Simulation summary

| Formula | Space group | Case | Method | Remark | Result |
|---|---|---|---|---|---|
| PtPdNi4 | F-43m | - | PBEsol+DMFT | - | maximum dynamically screened moment of a d shell in the paramagnetic state 0.569 μ_B; largest instantaneous d-shell magnetic moment 1.046 μ_B |
| As3La2NiRh4 | C222, orthorhombic | point defect Ge_As (4-fold site), 1 of 9 replaced | PBEsol+DMFT | - | maximum dynamically screened moment of a d shell in the paramagnetic state 0.328 μ_B; largest instantaneous d-shell magnetic moment 1.220 μ_B |
| OSe2VY | C2/m, monoclinic | - | PBEsol+DMFT | - | maximum dynamically screened moment of a d shell in the paramagnetic state 2.202 μ_B; largest instantaneous d-shell magnetic moment 2.503 μ_B |
| Al2BFe6 | P-62m, hexagonal | neutral point defect Fe_Al, supercell size: 27 atoms | PBEsol+DMFT | - | maximum dynamically screened moment of a d shell in the paramagnetic state 1.618 μ_B; largest instantaneous d-shell magnetic moment 2.204 μ_B |
| Cu3Ni2Pt | Cm, monoclinic | (010) facet, t_film = 5.2 Å | PBEsol+DMFT | - | maximum dynamically screened moment of a d shell in the paramagnetic state 0.762 μ_B; largest instantaneous d-shell magnetic moment 1.041 μ_B; quasiparticle mass enhancement factor m*/m_b 2.615 |
| CaCuO2 | Cmcm, orthorhombic | (001) facet, t_film = 5.7 Å | PBEsol+DMFT | - | maximum dynamically screened moment of a d shell in the paramagnetic state 0.860 μ_B; largest instantaneous d-shell magnetic moment 0.951 μ_B |
| C8MoSi7 | P3m1, trigonal | point defect In_Si (site 4 of 7), 14.3% In doping | PBEsol+DMFT | - | maximum dynamically screened moment of a d shell in the paramagnetic state 0.160 μ_B; largest instantaneous d-shell magnetic moment 1.740 μ_B |
| famatinite Cu3SbS4 | I-42m | Ni substituting for Cu (site 1 of 2), 1 in 12 | PBEsol+DMFT | - | maximum dynamically screened moment of a d shell in the paramagnetic state 0.493 μ_B; largest instantaneous d-shell magnetic moment 1.065 μ_B |
| Al4Ir2Mn | - | film, in (0001) orientation,, ~13 Å thick, indexed on the ordered crystal's axes, outermost Al replaced by Sn | PBEsol+DMFT | - | maximum dynamically screened moment of a d shell in the paramagnetic state 2.985 μ_B; largest instantaneous d-shell magnetic moment 3.241 μ_B |
| ilmenite NiTiO3 | R-3 | Cu substituting for Ni, 25% Cu | PBEsol+DMFT | not the ground state | maximum dynamically screened moment of a d shell in the paramagnetic state 1.844 μ_B; largest instantaneous d-shell magnetic moment 1.891 μ_B |
| MnSi2 | I4/mmm | (001) surface, 11.0 Å film | PBEsol+DMFT | - | maximum dynamically screened moment of a d shell in the paramagnetic state 0.831 μ_B; largest instantaneous d-shell magnetic moment 1.987 μ_B; quasiparticle mass enhancement factor m*/m_b 2.261 |
| Au7Pd | Fm-3m, cubic | point defect Ag_Au (next to 12 Au), 14.3% Ag doping | PBEsol+DMFT | - | maximum dynamically screened moment of a d shell in the paramagnetic state 0.015 μ_B; largest instantaneous d-shell magnetic moment 0.601 μ_B |